| crystal | symmetry | case | theory | remark | result |
|---|---|---|---|---|---|
| AgInZrTe3 | P21/m | (010) surface, 8.2 Å film | HISS | - | calculated bandgap energy 1.2 eV |
| TiTa(100) slab | Cmmm, No. 65 | 4.6 Å slab | PBEsol | doubtful | mean density of states in a window of roughly ±0.2 eV centred on EF 1.649 states/eV per atom |
| Ag2AlTe3 | Cc | (010) surface, 6.6 Å film | HISS | - | mean density of states in a window of roughly ±0.2 eV centred on EF 0.509 states/eV per atom |
| Pd7Te | Fm-3m, No. 225 | neutral V(Pd) (next to 12 Pd), 32 atoms/cell | r2SCAN | - | mean radial shift ⟨Δr⟩ of the defect's first neighbours (negative if inward) -0.029 Å; maximum host-atom displacement 0.029 Å |
| Mg4ScRh5(110) slab | P4/mmm, No. 123 | 8.8 Å slab | HSE06 | doubtful: it includes the strain energy of another functional's geometry | E_surf 1.7 J/m2 |
| AgGaSTe | I212121 | Se substituting for Te, 1 in 8 | LDA | - | calculated maximum bandgap in the neighbourhood of the Fermi energy 0.371 eV; calculated energy separation between the highest filled and lowest empty states 0.371 eV |
| CaMg2P2O8(10-11) slab | P-3, No. 147 | 7.7 Å slab | HISS | - | EA 1.5 eV |
| NbMo4SSe9 | Cm | sheet, 2 layers | rVV10 | - | cleavage energy 0.5 J/m2 |
| TaIrSi | Pnma | neutral Si vacancy, 24-atom cell, from the pure elements | r2SCAN | - | formation enthalpy 3.5 eV |
| LaZnF5 | C2/c, No. 15 | neutral O(i), 28 atoms/cell | r2SCAN | - | maximum host-atom displacement 1.337 Å |
| MgHfNiCu | F-43m | - | LDA | doubtful: it includes the strain energy of another functional's geometry | E_f -0.2 eV atom⁻¹ |
| LaCuIn2 | - | film with its surfaces parallel to the (001) planes, ~11 Å thick, indexed on the ordered crystal's axes | HSE06 | - | calculated bandgap energy 0.0 eV |